r2SCAN ΔSCF gives an O atom (neighbours Zn at 1.90 Å (which has 3 O), Zn at 1.95 Å (4 O), Zn at 1.98 Å (4 O), Zn at 2.09 Å (4 O); 2.61 Å from the defect) at an O vacancy (charge +2; the missing O was bonded to 2 In and 2 Zn; nearest metals Zn at 2.1 Å, In at 2.2 Å, In at 2.6 Å, Zn at 2.8 Å and Zn at 3.1 Å) in In-Ga-Zn oxide (amorphous, 5:1:6 metal atomic ratio) (remark: not checked against measurements; a learned potential made the glass; without the cell's charged background, about 0.2 eV higher per unit of positive charge) a ΔBE(O 1s) relative to the O mean in the defect-free film of 0.82 eV.
r2SCAN meta-GGA gives vacancy-assisted palladium migration in RuAl (Pm-3m, #221) (begun from Pd on an Al site and an Al vacancy, lowest pair configuration with Pd relocated to an Ru site) (remark: a structure wasn't relaxed in its final electronic state) a QB(Pd, TS) from Bader charge analysis of -1.30 e, a magnetic moment of Pd at the transition state of 0 Bohr magnetons, a defect relaxation volume in the saddle-point configuration of 4.6 Å^3, a nearest palladium-aluminum distance at the transition state of 2.56 Å and a nearest palladium-ruthenium distance at the transition state of 2.62 Å.
ωB97M-V//r2SCAN+rVV10 predicts that the reaction Cu* + Cl* + HNMe2(g) → Cu(NMe2)* + HCl(g) at a top Cu atom (originally bonded to 3 Cl) on CuCl (110) surface (periodic surface cell, 1.60 nm² in area) (remark: not checked against measurements; the whole slab distorted, so it may not be the real surface) has a ΔE_uptake of the ligand of 1.10 eV.
HISS predicts that a Si_Al center in alpha-Al2O3 (overall spin moment 0 μB when the defect charge is +1, 1 μB when it is 0) (remark: one charge is never the lowest (negative U); from an extrapolated curve; such values missed their lab check) has a ΔE_rel at q = 0, initial geometry q = +1 of 2.98 eV and a S (q = 0, from the q = +1 geometry) of 60.